First-principles data

We ran optB88-vdW//rev-vdW-DF2 on SiH3 on Si-terminated C54 TiSi2(111) with a preadsorbed titanium density of 17.6 × 10¹⁴ atoms/cm² (periodic surface cell of 1.36 square nanometres) (remark: the same calculation in rev-vdW-DF2 missed its lab check on clean surfaces; the program warned about an electronic state; an adsorbed state may be short-lived) and found that its energy of formation from SiH4(g) and H2(g) is -2.01 eV and its change in adsorption energy relative to the clean surface (positive = weaker binding) is -1.66 eV.

We ran r2SCAN on Si_Co at the Σ11 (113)[1-10] symmetric tilt grain boundary in CaF2-type CoSi2 (lowest-energy configuration, 0.94 nm² per antisite atom) and found that its minimum Si-Co distance from the antisite atom is 2.22 angstrom, its nearest-neighbour Si-Si distance of the antisite atom is 2.31 angstrom, its Bader charge on the Si antisite atom is -0.15 e and its Voronoi-partitioned volume per atom for the Si antisite atom is 13.2 Å³.